Computed values

[DFT-HSE06] cubic Y2Mo2O7 in Fd-3m: calculated VBM–CBM gap = 0.00 eV
[DFT-HSE06] trigonal NaCrS2 (sodium thiochromite) in P-3m1: calculated VBM–CBM gap = 2.34 eV
[rVV10] monoclinic VNiCl4I2 in C2/m: calculated VBM–CBM gap = 0.00 eV
[optB88-vdW] rhombohedral BiSb3Se3 in R-3m: calculated VBM–CBM gap = 0.00 eV
[DFT-HSE06] triclinic CsIBr6 in P-1, P-1 symmetry prior to optimization (remark: doubtful: it relaxed to a cell whose proportions differ from the given one's by over 8%): calculated VBM–CBM gap = 3.02 eV
[HSEsol] orthorhombic ordered In0.5Ga0.5As0.5Sb0.5 in Pmmn, in the unit cell of InAlAsSb: calculated VBM–CBM gap = 0.00 eV
[DFT-HSE06] monoclinic GaAlBP3 in Cm: calculated VBM–CBM gap = 1.58 eV
[PBEsol+DMFT] cubic Ba2PtNiSe6 in Fm-3m: calculated VBM–CBM gap = 0.00 eV
[evGW0@r²SCAN] cubic ordered Ba0.5Ca0.5Sc2O4 in F-43m: calculated VBM–CBM gap = 5.86 eV
[DFT (LDA)] cubic UAl3 (uranium trialuminide) in Pm-3m (remark: not the ground state): calculated VBM–CBM gap = 0.00 eV; vs experimental value: band gap = 0 eV (a metal, no gap)
[DD-RSH-CAM] trigonal Ga3Se2S in P3m1: calculated VBM–CBM gap = 2.21 eV
[DFT-HSE06] chalcopyrite copper indium disulfide in I-42d: calculated VBM–CBM gap = 1.33 eV; vs experimental value: band gap = 1.5 eV (tetragonal, direct)